## fluorinated α-Al2O3(0001), with 15.3 bridging F per nm², then modified (O replaced by 2 F: 1.5 per nm²), recoil ejection of AlF2 from the surface, single trajectory, recoil energy 11.42 eV, whole AlF2 group kicked along the outward surface normal, 3 Al–F bonds to the surface, group's Al atom 1.10 Å below the topmost atom, 1.37 nm² cell, 0 K
r2SCAN molecular dynamics results
normal kinetic energy of AlF2 at 94.11 fs: 2.15 eV